According to DFT (PBE), Cd2STe (P-4m2) (+0.5% biaxial strain in the (110) plane) has a strain energy of 0.098 meV per atom and an average in-plane stress (tensile positive) of 0.207 GPa.
According to MACE-MPA-0 (machine-learned potential), TaW3Si8 (I4/mmm) (uniaxially strained by +1% along [001]) has a strain energy of 2.503 meV per atom and a uniaxial stress (+ tensile, − compressive) of 5.841 GPa.